Simulation summary

transition-state theory on r2SCAN+rVV10 run on amorphous SiO2 with 4.1 OH per nm², tris(acetylacetonato)iridium adsorbed on a full inhibitor layer of (dimethylamino)trimethylsilane (bound by SiMe3(NMe2) + H* → SiC3H9* + C2H7N; 2.8 per nm²), less one molecule per cell,, 1.45 nm² cell, gas at 10 Pa (remark: not checked against measurements; one patch of a glass that a learned potential made; the slab has a lower form; with estimated vibrations) finished: base-10 logarithm of the equilibrium fractional coverage of the intact adsorbate at 250 °C, without reactions = -8.3
transition-state theory on r2SCAN+rVV10 run on clean W(110), bis(cyclopentadienyl)dihydridomolybdenum adsorbed on a full inhibitor layer of acetylacetone (enol) (bound by Hacac → C5H7O2* + ½ H2; 2.7 per nm²), cell footprint 1.48 nm², gas pressure set to 10 Pa (remark: not checked against measurements; with estimated vibrations) finished: base-10 logarithm of the equilibrium fractional coverage of the intact adsorbate at 250 °C, without reactions = -8.4
transition-state theory on optB88-vdW//r2SCAN+rVV10 run on amorphous Si3N4 surface with 4.3 NH2 nm⁻² and 4.3 NH nm⁻², Mo(CO)6 adsorbed on a full inhibitor layer of pivalic acid (bound by tBuCOOH + NH2* → C5H9O2* + NH3; 3.4 per nm²), less one molecule per cell,, cell footprint 1.16 nm², gas pressure set to 10 Pa (remark: not checked against measurements; one patch of a glass that a learned potential made; the slab has a lower form; with estimated vibrations) finished: base-10 logarithm of the equilibrium fractional coverage of the intact adsorbate at 250 °C, without reactions = -5.5
transition-state theory on optB88-vdW//r2SCAN+rVV10 run on bare Ru(0001), methoxytrimethylsilane adsorbed, 1.01 nm² cell, gas at 10 Pa (remark: not checked against measurements) finished: base-10 logarithm of the equilibrium fractional coverage of the intact adsorbate at 250 °C, without reactions = -6.3
transition-state theory on HSE06-D3(BJ)//r2SCAN+rVV10 run on amorphous Al2O3 surface bearing 7.2 OH groups per nm², H2O adsorbed on a full inhibitor layer of acetic acid (bound by AcOH + OH* → C2H3O2* + H2O; 5.4 per nm²), cell footprint 1.11 nm², gas pressure set to 10 Pa (remark: r2SCAN+rVV10 missed its lab check on layers' densities and losses; one patch of a glass that a learned potential made; the slab has a lower form) finished: base-10 logarithm of the equilibrium fractional coverage of the intact adsorbate at 250 °C, without reactions = -4.8